Calculated properties

1. a-InGaZnO4 at a low density of 5.53 g/cm³, O atom (bonded to 1 In, 2 Ga and 1 Zn at 1.90 to 2.36 Å), undefected host, quenched structure no. 8: r²SCAN (remark: such values missed their lab check; a learned potential made the glass) quadrupole coupling C_Q of ¹⁷O -2.40 MHz, field-gradient asymmetry η 0.45
2. a-SiO2 slab with 4.1 surface OH per nm², reaction [C4H10O3P]* + Ru(PhEt)(Et-chd) → [C4H10O3P]Ru(PhEt)* + Et-chd (Ru(PhEt)(Et-chd) = (1-ethyl-1,4-cyclohexadiene)(ethylbenzene)ruthenium) at a full inhibitor layer of butylphosphonic acid (bound by BuPO3H2 + OH* → PC4H10O3* + H2O; 3.4 per nm²), less one molecule per cell,, slab cell with a surface area of 1.45 nm²: optB88-vdW//r²SCAN+rVV10 (remark: not checked against measurements; from a constrained structure, not a true saddle; one patch of a glass that a learned potential made; the constraint may raise the top; the products lie above the transition state; the slab has a lower form) transition-state energy (relative to the separated reactants) 0.94 eV